Q: What does B2GP-PLYP-D3(BJ)//ωB97X-D3(BJ) give for the gas-phase dissociative electron attachment e⁻ + Hf(MeCp)2Me(OMe) → Hf(MeCp)Me(OMe)⁻ + MeCp (remark: not checked against measurements)?
A: The thermochemical threshold E_th(0 K) is 4.03 eV.

Task: estimate the r²SCAN-D4//ωB97X-D3(BJ) result for the dissociative attachment process e + C₆F₁₂O → F⁻ + CF₃CF₂C(O)C(CF₃)₂ in the gas phase (parent molecule: perfluoro(2-methyl-3-pentanone)) (remark: not checked against measurements).
Answer: thermochemical threshold E_th(0 K) 0.93 eV

Task: estimate the B2GP-PLYP-D3(BJ)//ωB97X-D3(BJ) result for the formation of the HfF₃(PH₃)⁺/F⁻ ion pair in electron collisions with free HfF₄(PH₃) molecules (remark: not checked against measurements).
Answer: thermochemical threshold E_th(0 K) 9.65 eV

Task: estimate the ωB97M-V//ωB97X-D3(BJ) result for the gas-phase dissociative ionization e⁻ + SiMe3(CF3) → SiMe3 + CF3⁺ + 2 e⁻ (remark: not checked against measurements).
Answer: thermochemical threshold E_th(0 K) 13.06 eV

Q: What does ωB97M-V//ωB97X-D3(BJ) give for the gas-phase dissociative ionization e⁻ + InCl2(SMe) → InCl2 + SMe⁺ + 2 e⁻ (remark: not checked against measurements)?
A: The thermochemical threshold E_th(0 K) is 11.99 eV.

Q: What does B2GP-PLYP-D3(BJ)//ωB97X-D3(BJ) give for the gas-phase dissociative electron attachment e⁻ + Hf(EtCp)(NMe2)3 → Hf(NMe2)3⁻ + EtCp (remark: not checked against measurements)?
A: The thermochemical threshold E_th(0 K) is 4.30 eV.

Task: estimate the PBE0-D3(BJ)//ωB97X-D3(BJ) result for the gas-phase dissociative ionization e⁻ + AlH(SH) → AlH⁺ + SH + 2 e⁻ (remark: not checked against measurements).
Answer: thermochemical threshold E_th(0 K) 10.90 eV

Task: estimate the ωB97M-V//ωB97X-D3(BJ) result for the gas-phase ion-pair formation e⁻ + AlH2(NEtMe) → AlH(NEtMe)⁺ + H⁻ + e⁻ (remark: not checked against measurements).
Answer: thermochemical threshold E_th(0 K) 9.04 eV

Q: What does CCSD(T)//ωB97X-D3(BJ) give for the gas-phase dissociative ionization e⁻ + SiCl2(NMe3) → SiCl2⁺ + NMe3 + 2 e⁻ (remark: not checked against measurements)?
A: The thermochemical threshold E_th(0 K) is 10.84 eV.

Q: What does ωB97M-V//ωB97X-D3(BJ) give for the gas-phase dissociative electron attachment e⁻ + CH2tBu → tBu⁻ + CH2 (parent molecule: neopentyl radical) (remark: not checked against measurements)?
A: The thermochemical threshold E_th(0 K) is 4.16 eV.

Q: What does r²SCAN-D4//ωB97X-D3(BJ) give for the gas-phase ion-pair formation e⁻ + RhCp(N2) → RhCp⁻ + N2⁺ + e⁻ (remark: not checked against measurements; a ground state's spin is unsure)?
A: The thermochemical threshold E_th(0 K) is 15.99 eV.

Q: What does ωB97M-V//ωB97X-D3(BJ) give for the RhH(PF₃)₂⁺ + PF₃ + 2e⁻ channel in electron ionization of gas-phase RhH(PF₃)₃ (remark: not checked against measurements)?
A: The thermochemical threshold E_th(0 K) is 9.57 eV.